When Heusler Co2NbAl in Fm-3m is calculated with r²SCAN, the enthalpy of formation is -0.46 eV per atom.

We ran r²SCAN on triclinic AgNiF6 in P-1, no. 2 and found that its enthalpy of formation is -1.58 eV per atom.